| crystal | symmetry | case | theory | result |
|---|---|---|---|---|
| Ta4Ga3Al | Pmm2 | +0.5% uniaxial strain along [001] | MACE-MPA-0 (machine-learned potential) | strain energy per atom 0.220 meV per atom; longitudinal stress in uniaxial tension (+) or compression (−) 0.859 GPa |
| tungsten tetraboride | #71 | applied [100]–[010] shear of +3.38% | PET-OMat-S (machine-learned potential) | strain energy per atom 7.507 meV per atom; shear stress τ 8.245 GPa |